{"compound": "adsorbate-free β-Si3N4(0001)", "system": "N atom (in C9H24HfN3; bonded to 2 C and Hf, and to Si of the surface; N-C 1.45 to 1.49 Å, N-Hf 2.28 Å, N-surface Si 1.81 Å) of the adsorbed product of the step Hf(NEtMe)4 → Hf(NEtMe)3* + NEtMe*, coverage = 0.67/nm2", "method": "HSE06 ΔSCF on r2SCAN+rVV10 geometries", "remark": "its lab check passed, but had no case like this; the surface is metastable, as it has a lower form; the product may have lower forms", "N 1s binding energy (referenced to the vacuum level of the adsorbate-free surface, calibrated to one measured line) [eV]": 405.60, "N 1s relative binding energy (substrate line set to zero) [eV]": 2.95}